First-principles data

crystal & symmetry & system & method & average DOS within approximately ±0.4 eV of the Fermi level [states/eV per atom] \\
\hline
YNiGa & Pnma & neutral Y monovacancy, 24-atom simulation cell & DFT (r2SCAN) & 0.633 \\
V6PtAl & Pm-3 & neutral C interstitial, 32-atom simulation cell & HISS & 0.585 \\